Cl₂ on clean NiAl(110), coverage 1.08 per nm², reacted: split into 2 × Cl (on Al and Ni), 1 Cl-Cl bond opened
functional: rev-vdW-DF2
shortest Cl-Al bond length between adsorbate and surface: 2.38 Å